Task: estimate the r²SCAN with semicore states result for an O atom (bonded to 2 Ga and 1 Zn at 1.83 to 2.03 Å) in InGaZnO4 (amorphous, quench rate = 270 K/ps) (defect-free, melt-quenched sample 8) (remark: such values missed their lab check; a learned potential made the glass).
Answer: ¹⁷O NMR quadrupolar coupling parameter C_Q 4.25 MHz

Task: estimate the PBEsol ΔSCF on r²SCAN+rVV10 geometries result for an O atom (bonded to C and Si) of intact adsorbed Si(nPr)(OMe)3 on dehydrated amorphous SiO2 with strained, exposed Si sites and 1.4 free OH/nm² (at a coverage of 0.69/nm²) (remark: not checked against measurements; one small patch, and a learned potential made the glass; the surface is metastable, as it has a lower form).
Answer: core-level O 1s binding-energy shift (relative to O bonded to C and Si in gaseous Si(nPr)(OMe)3) 0.64 eV